Calculated properties

When the CoPt3(11-20) surface in No. 166 (6.8 Å slab) is calculated with HSE12s, the computed band-gap energy is 0.00 eV. When the NbMnRuIr(110) surface in No. 216 (4.4 Å slab) is calculated with vdW-DF, the computed band-gap energy is 0.00 eV. When the Ir2CoAl4(0001) surface in No. 166 (6.6 Å slab) is calculated with HISS+SOC, the computed band-gap energy is 0.00 eV. We ran GGA-PBEsol on the RuSbAs(010) surface in No. 14 (9.6 Å slab) and found that its computed band-gap energy is 0.00 eV. When the Cd5HgTe6(100) surface in No. 5 (20.7 Å slab) is calculated with HSE, the computed band-gap energy is 1.56 eV. In the lab, TlCl (cubic, Pm-3m) shows a band gap of 3.2 eV. When TlCl in Fm-3m is calculated with sX-LDA, the computed band-gap energy is 2.78 eV. We ran HSE06+D3(BJ) on a 2D form of BSe in No. 166 (2L) and found that its computed band-gap energy is 3.29 eV. As measured, bulk ZnSe (F-43m) has a band gap of 2.58 eV (298 K). We ran HSE on the (11-20) surface of ZnSe in R3m (4.0 Å film) and found that its computed band-gap energy is 3.57 eV. When the Hf4CN3(10-10) surface in No. 164 (5.5 Å slab) is calculated with HSE, the computed band-gap energy is 0.00 eV. When Zr3TiN4 in I4/mmm is calculated with optB88-vdW, the computed band-gap energy is 0.00 eV. When TaTiMoAl8Ni in No. 156 is calculated with HSE, the computed band-gap energy is 0.00 eV. When the (010) surface of Cs2NaVO4 in P21/m (12.3 Å film) is calculated with HSE03+SOC, the computed band-gap energy is 4.80 eV.